rev-vdW-DF2 run on MgGeO3 (#11), freestanding sheet, 1-layer finished: ionisation energy = 8.20 eV